Simulation summary

compound & symmetry & case & lab value & method & result \\
\hline
geikielite (MgTiO3) & - & - & - & LAK & c33 287 GPa; c44 85.6 GPa; c66 102 GPa \\
Mn3Si & Fm-3m & - & formation enthalpy = -103 kJ/mol (298 K) & optB88-vdW & formation energy from the elements -0.28 eV atom⁻¹ \\
Rh2O3 & R-3c & on the r2SCAN structure & band gap = 1.4 eV (I) & DD-r2SCANH with spin-orbit coupling & calculated bandgap energy 1.68 eV \\
perovskite GdScO3 & - & - & - & vdW-DF3-opt2 & formation energy from the elements -3.75 eV atom⁻¹ \\